Simulation summary

compound & space group & system & method & remark & result \\
\hline
TiFeO$_{3}$ & #161 & - & GGA-PBE & doubtful & density of states within about 0.2 eV of the Fermi level 0.399 states/eV per atom; spin polarisation near the Fermi level -99.96 % \\
CoN & #216 & - & GGA-PBE & - & density of states within about 0.2 eV of the Fermi level 0.743 states/eV per atom; mean Fermi velocity 4.897 10⁵ m/s \\
Hg2STe & R3m & -0.75% uniaxial strain along [11-20] & TPSS & - & density of states within about 0.2 eV of the Fermi level 0.058 states/eV per atom \\
WP & #187 & under 2.5 GPa & GGA-PBEsol & - & density of states within about 0.2 eV of the Fermi level 0.373 states/eV per atom; mean Fermi velocity 6.956 10⁵ m/s \\
Cu$_{2}$AuSn & #216 & - & GGA-PBE & - & density of states within about 0.2 eV of the Fermi level 0.249 states/eV per atom; mean Fermi velocity 10.32 10⁵ m/s; elastic constant C11 90.80 GPa; elastic constant C12 106.4 GPa; elastic constant C44 25.53 GPa \\
LaIrGe$_{3}$ & #107 & - & LDA & - & density of states within about 0.2 eV of the Fermi level 0.305 states/eV per atom \\
HfOs & Pm-3m & - & rSCAN & - & density of states within about 0.2 eV of the Fermi level 0.124 states/eV per atom \\
ZnPbS$_{2}$ & #99 & - & optB88-vdW & doubtful & density of states within about 0.2 eV of the Fermi level 0.157 states/eV per atom \\
Co$_{2}$PtNi & #12 & +3.6% isotropic strain within the (001) plane & SCAN & - & density of states within about 0.2 eV of the Fermi level 0.762 states/eV per atom; mean Fermi velocity 3.795 10⁵ m/s; spin polarisation near the Fermi level -58.08 %; largest spin moment on one atom 2.052 μB \\
TaNb2P3 & I4/mmm & at 12 GPa & LAK & - & density of states within about 0.2 eV of the Fermi level 0.641 states/eV per atom \\
HfTiN$_{2}$ & #123 & +1.2% shear, axes [100] and [001] & LDA & - & density of states within about 0.2 eV of the Fermi level 0.381 states/eV per atom; mean Fermi velocity 7.795 10⁵ m/s; energy relative to the unstrained cell 0.606 meV/atom; shear stress 1.678 GPa \\
Hf$_{2}$CSi & #44 & - & LAK & - & density of states within about 0.2 eV of the Fermi level 0.670 states/eV per atom; mean Fermi velocity 3.395 10⁵ m/s \\
delta1-MoN & - & - & LDA & - & density of states within about 0.2 eV of the Fermi level 0.523 states/eV per atom; mean Fermi velocity 6.467 10⁵ m/s \\
TaMn3Zn4 & Cmmm & - & GGA-PBEsol & - & density of states within about 0.2 eV of the Fermi level 0.642 states/eV per atom; spin polarisation near the Fermi level -14.45 %; largest spin moment on one atom 2.865 μB \\
NiInSn & F-43m & - & RPBE & - & density of states within about 0.2 eV of the Fermi level 0.420 states/eV per atom; mean Fermi velocity 8.428 10⁵ m/s \\
Fe$_{4}$Co & #139 & - & GGA-PBEsol & doubtful & density of states within about 0.2 eV of the Fermi level 0.716 states/eV per atom \\